{"compound": "Rh7In3Sn6", "space_group": "P-31m, #162", "method": "r²SCAN", "formation energy per atom [eV atom⁻¹]": -0.4}
{"compound": "Ca3Mg5F16", "space_group": "P21/c", "method": "r²SCAN+rVV10", "formation energy per atom [eV atom⁻¹]": -4.0}
{"compound": "Li5MgSbSe2", "space_group": "Imm2, #44", "method": "r²SCAN+rVV10", "formation energy per atom [eV atom⁻¹]": -1.1}
{"compound": "TlNb3O8", "space_group": "P21/m, #11", "method": "r²SCAN", "formation energy per atom [eV atom⁻¹]": -2.7}